DFT results

| crystal | symmetry | functional | theoretical bandgap [eV] |
|---|---|---|---|
| BaCaSn | P-1 | HSE06 | 0.00 |